First-principles data

Task: estimate the PBEsol ΔSCF on r²SCAN+rVV10 geometries result for an O atom (bonded to H and C, and to Pt of the surface) of intact adsorbed MeOH on adsorbate-free Pt (111) facet (adsorbed at an areal density of 0.94/nm²).
Answer: core-level O 1s binding energy (from the Fermi level, calibrated to one measured line) 532.53 eV

Q: What does HISS give for the N_O–Si_Ga pair in monoclinic ZnGaInO4 (P2/m, monoclinic) (with an ordered cation distribution, O site with local environment 2 Ga + 2 Zn, mean neighbour distance 2.03 Å, net spin moment 0 μB when the charge is +2 and 1 μB when it is +1, in a metastable geometry when it is +2) (remark: a lower electronic state was found; one vibration describes it poorly; from an extrapolated curve; such values missed their lab check)?
A: The Huang Rhys factor (charge +1, from the geometry of charge +2) is 150.

Q: What does DD-PBE0 on HSE06 geometries give for Mg on Si's site next to interstitial O in 4H-SiC (P63mc) (4H polytype, charge +1, spin 1/2, on the quasi-cubic site of Si, about C1 symmetry, nucleus: Si with 4 C at 1.86 to 1.88 Å, 1.86 Å from the atom with the most spin, the lower in isotropic coupling's size of 2 such) (remark: the isotropic part lacks core polarization)?
A: The isotropic ²⁹Si hyperfine coupling a is 25.1 MHz and the axial ²⁹Si hyperfine coupling b (A∥ = a + 2b) is 0.50 MHz.

Task: estimate the r2SCAN result for anatase TiO2 (I41/amd) with a 1.56% Ta fraction on the Ti sublattice (4.6×10²⁰ cm⁻³) (neutral dopants arranged periodically, cell fixed to the undoped r2SCAN cell) (remark: not checked against measurements).
Answer: mean linear lattice strain if the cell were freed 0.070 %, lattice strain along c if the cell were freed -0.046 %, lattice strain perpendicular to c if the cell were freed 0.129 %, linear lattice strain per dopant density 1.54 Å³ and theoretical change in the band gap from the dopants' lattice strain alone -0.010 eV

Task: estimate the rev-vdW-DF2 result for monolayer SnSSe on monolayer ZrS2, S-Sn-Se from the bottom, in AbC CbA stacking (site letters run upward, cations lowercase and anions uppercase, layers constrained to equal in-plane lattice constants) (remark: not checked against measurements).
Answer: electrostatic potential step (vacuum above minus below) 413.4 mV

Q: What does r2SCAN give for a Ga atom (neighbours O at 1.86, 1.87 and 1.98 Å; H at 1.54 Å; nearest metal Ga at 2.83 Å; 1.54 Å from the defect) at interstitial H (charge -1; as H on metal; nearest metals Ga at 1.5 Å, Ga at 3.3 Å, Zn at 3.3 Å, Ga at 3.3 Å and Ga at 3.4 Å) in a-Ga-Zn-O (cation ratio Ga:Zn = 2:1) (remark: such values missed their lab check; a learned potential made the glass; usually not the lowest form at this charge; includes a lasting rearrangement of the glass)?
A: The quadrupole coupling C_Q of ⁷¹Ga is -33.2 MHz and the field-gradient asymmetry η is 0.80.

Task: estimate the r²SCAN on HSE06 geometries result for the Be_Ga–C_O pair in monoclinic Ga2O3 (charge 0, spin 1/2, on the Ga site with 4 O at a mean 1.84 Å and the O site with 3 Ga at a mean 1.87 Å, about C1 symmetry, nucleus: Ga with 4 O at 1.83 to 1.87 Å, 4.75 Å from the atom with the most spin) (remark: this charge is never the stable one).
Answer: quadrupole coupling eQVzz/h of ⁶⁹Ga 19.2 MHz and net spin on the atom (in its Voronoi cell) 0.003 electrons

Q: What does r2SCAN give for NbAl3 (I4/mmm) (D022 structure, in biaxial tension in (110), equal strains in the plane, free along its normal)?
A: The biaxial modulus (at small strain) is 353 GPa.

Q: What does HISS give for the Ge_Si–v_O pair in alpha-quartz SiO2 (total magnetic moment 1 μB for q = +1 and 0 μB for q = 0, metastable configuration at q = +1) (remark: one charge is never the lowest (negative U); such barriers missed their lab check, and real ones can be far lower)?
A: The classical capture barrier from the configuration-coordinate curves (hole capture at charge 0) is 0.00 eV and the Marcus capture barrier (hole capture at charge 0) is 0.03 eV.

Q: What does ωB97M-V/SMD//B3LYP-D4 give for OH⁻ attack on a ZrF3-OZr(OH)3 cluster representing ZrO2 with Zr–O bond rupture in aqueous medium (hydrolysis reaction, 3 additional explicit waters, etchant concentration 1 mol/L) (remark: this method missed its lab check; includes the metal's uptake of water; the metal may hold too few waters; forms with a further bridge, which can be much lower, were left out)?
A: The Gibbs energy of the reactant complex relative to the separated reactants (25 °C) is -166.7 kJ/mol and the Gibbs energy of the transition state relative to the separated reactants (Zr-O breaks, 25 °C) is -105.1 kJ/mol.

Task: estimate the PW6B95-D3(BJ)//ωB97X-D3(BJ) result for the gas-phase protolysis Ti(CH3O)3Cl + CH3OH → Ti(CH3O)4 + HCl (remark: the same calculation in ωB97M-V missed its lab check on transition metals' reaction enthalpies).
Answer: reaction enthalpy at 298 K 34.2 kJ/mol

Q: What does r²SCAN with semicore states give for a Ga atom (bonded to 5 O at 1.89 to 1.98 Å) in a-In-Ga-O (cation ratio In:Ga = 2:1) (pristine, quenched model 8) (remark: such values missed their lab check; a learned potential made the glass)?
A: The quadrupole coupling C_Q of ⁷¹Ga is -11.7 MHz.